Calculated properties

| Compound | Symmetry | Case | Theory | Result |
|---|---|---|---|---|
| hexagonal diplatinum silicide | - | (10-10) facet, film thickness 5.6 Å | r²SCAN | density of states N(E) averaged over approximately EF ± 0.2 eV 0.372 states/eV per atom |
| GeC (germanium carbide) | P-6m2 | freestanding sheet, 2L | rev-vdW-DF2 | cleavage energy 0.36 J m⁻² |